First-principles data

Fe<sub>4</sub>NpP<sub>12</sub> (No. 204); r²SCAN; D<sub>calc</sub>: 5.95 g/cm^3; decomposition energy (negative if stable): -46 meV/atom; crystal binding energy relative to isolated atoms: 4.31 eV per atom
Li4GeO4 (P-43m); r²SCAN; D<sub>calc</sub>: 3.36 g/cm^3; decomposition energy (negative if stable): 136 meV/atom; crystal binding energy relative to isolated atoms: 4.41 eV per atom
LaAgSn (F-43m); r²SCAN; D<sub>calc</sub>: 7.14 g/cm^3; crystal binding energy relative to isolated atoms: 4.01 eV per atom; DOS(E<sub>F</sub>): 0.073 per eV per atom
TlOsSc<sub>2</sub> (No. 225); r²SCAN; D<sub>calc</sub>: 10.52 g/cm^3; crystal binding energy relative to isolated atoms: 4.87 eV per atom; DOS(E<sub>F</sub>): 0.516 per eV per atom
Rh<sub>3</sub>Ca<sub>2</sub>Si (No. 166); r²SCAN; D<sub>calc</sub>: 6.76 g/cm^3; decomposition energy (negative if stable): -14 meV/atom; crystal binding energy relative to isolated atoms: 4.93 eV per atom; DOS(E<sub>F</sub>): 0.43 per eV per atom
ZrLa<sub>2</sub>CaO<sub>6</sub> (No. 146); r²SCAN; D<sub>calc</sub>: 5.44 g/cm^3; decomposition energy (negative if stable): 76 meV/atom; crystal binding energy relative to isolated atoms: 6.85 eV per atom
AuPtFe (No. 99); r²SCAN; D<sub>calc</sub>: 16.40 g/cm^3; decomposition energy (negative if stable): 30 meV/atom; crystal binding energy relative to isolated atoms: 4.79 eV per atom; DOS(E<sub>F</sub>): 0.54 per eV per atom
zincblende CoO; r2SCAN+U; D<sub>calc</sub>: 5.25 g/cm^3 [experiment: CoO (fcc, Fm-3m): density = 6.45 g/cm³]
Ba<sub>2</sub>B<sub>6</sub>O<sub>11</sub> (No. 34); r²SCAN; D<sub>calc</sub>: 3.85 g/cm^3; decomposition energy (negative if stable): 98 meV/atom; crystal binding energy relative to isolated atoms: 6.56 eV per atom
PbZn<sub>2</sub>Pd<sub>3</sub>Mg<sub>2</sub> (No. 194); r²SCAN; D<sub>calc</sub>: 8.64 g/cm^3; crystal binding energy relative to isolated atoms: 3.08 eV per atom; DOS(E<sub>F</sub>): 0.34 per eV per atom
ReLaCaO<sub>6</sub> (No. 41); r²SCAN; D<sub>calc</sub>: 5.52 g/cm^3; crystal binding energy relative to isolated atoms: 6.08 eV per atom
WCrMn<sub>2</sub>O<sub>6</sub> (No. 1); r2SCAN+U; D<sub>calc</sub>: 6.55 g/cm^3